compound  system  method  remark  ⁷¹Ga quadrupolar coupling constant C_Q [MHz]
amorphous InGaZnO4  Ga atom (bonded to 4 O and 1 H; to 4 O without the defect; 1.87 Å from the defect) at interstitial H (charge -1; as H on metal; nearest metals Ga at 1.9 Å, In at 1.9 Å, Ga at 3.2 Å, Ga at 3.2 Å and Ga at 3.4 Å)  HSE06 on r²SCAN geometries  such values missed their lab check; a learned potential made the glass; usually not the lowest form at this charge; includes a lasting rearrangement of the glass  -14.5